{"compound": "alpha-TiO", "space_group": "C2/m", "system": "(010)-oriented surface, top layer TiO, then TiO", "method": "r²SCAN", "surface energy [J/m²]": 1.37}
{"compound": "arsenopyrite-type RhSb2", "system": "(100)-oriented surface, top layer Sb, then Rh", "method": "r²SCAN", "surface energy [J/m²]": 0.92}
{"compound": "cubic Laves phase HfNi2", "system": "(110)-oriented surface, top layer half a plane of Ni, then HfNi", "method": "r²SCAN", "surface energy [J/m²]": 2.34}
{"compound": "rhombohedral Ni6ZnAl8", "space_group": "R-3", "system": "(10-11)-oriented surface, top layer half a plane of Zn, then Ni", "method": "r²SCAN", "surface energy [J/m²]": 2.06}
{"compound": "CaMn2P2", "space_group": "P-3m1", "system": "(10-10) surface, ending in MnP over Ca", "method": "r²SCAN", "surface energy [J/m²]": 1.30}
{"compound": "tetragonal Sr4Hf3O10", "space_group": "I4/mmm", "system": "(100)-oriented surface, top layer Sr4Hf3O10, then Sr4Hf3O10", "method": "r²SCAN", "surface energy [J/m²]": 1.17}
{"compound": "tetragonal CaCu2Si2", "space_group": "I4/mmm", "system": "(101)-oriented surface, top layer half a plane of Ca, then Cu", "method": "r²SCAN", "surface energy [J/m²]": 1.29}
{"compound": "BaSrGa3", "space_group": "Cmcm", "system": "(170) surface, ending in Ga over Ga and BaGa", "method": "r²SCAN", "surface energy [J/m²]": 0.68}
{"compound": "tetragonal Sr5As2OS", "space_group": "P4/mmm", "system": "(110)-oriented surface, top layer half a plane of Sr, then Sr3As2OS", "method": "r2SCAN+rVV10", "surface energy [J/m²]": 0.57}
{"compound": "Sc6NiTe2", "space_group": "P-62m", "system": "(10-10) surface, ending in Sc over Te", "method": "r²SCAN", "surface energy [J/m²]": 0.83}
{"compound": "Mn2Si(P2O7)2", "space_group": "C2/c", "system": "(100) surface, ending in Mn over O", "method": "r2SCAN+U", "surface energy [J/m²]": 0.80}
{"compound": "tetragonal Ba2LaCo2TaO8", "space_group": "P4/mmm", "system": "(001)-oriented surface, top layer half a plane of La, then 2 O", "method": "r²SCAN", "remark": "The ionisation energy lies outside the usual range, so it may be wrong", "surface energy [J/m²]": 1.47}
{"compound": "cubic perovskite KNiF3", "system": "(210)-oriented surface, top layer half a plane of KF, then NiF2", "method": "r2SCAN+U", "surface energy [J/m²]": 0.86}
{"compound": "monoclinic Na2BeGeO4", "space_group": "P21/c", "system": "(10-2)-oriented surface, top layer Na, then O", "method": "r²SCAN", "surface energy [J/m²]": 0.62}
{"compound": "LuV2O6", "space_group": "P-1", "system": "(011) surface, ending in O over O, O and V", "method": "r2SCAN+U", "surface energy [J/m²]": 0.87}
{"compound": "CaGa2Al2", "space_group": "I4/mmm", "system": "(001) surface, ending in half a plane of Ca over Ga", "method": "r²SCAN", "surface energy [J/m²]": 0.89}